| Formula | System | Theory | Remark | Stable charge state at the VBM of Si₀.₇₅Ge₀.₂₅ [e] | Thermodynamically stable charge state at E_F = E_CBM in Si₀.₇₅Ge₀.₂₅ [e] |
|---|---|---|---|---|---|
| V_Si near the interface of Si₀.₇₅Ge₀.₂₅ grown pseudomorphically on Si(001) | Δz = 7.5 Å into Si from interface 1, site with coordination 4 (all Si) | r2SCAN | one site in one model; shallow levels aren't counted | 0.00 | -2 |
| interstitial H near the interface of SiO2 on Si0.75Ge0.25(110) strained to Si | 0.1 Å into the Si0.75Ge0.25 from interface 2, bonded to 2 Si at charge +1, bonded to 1 Si at charge -1 | HSE06 | one site in one model; shallow levels aren't counted; its depth differs with its charge | 1 | -1 |
| Si vacancy with added 2 H near the interface of HfO2/SiO2 on Si0.75Ge0.25(001) strained to Si | 3.1 Å inside Si₀.₇₅Ge₀.₂₅ from interface 1, the top Si₀.₇₅Ge₀.₂₅ (001) surface capped by SiO₂ | HISS | one site in one model; shallow levels aren't counted | 0.00 | -1 |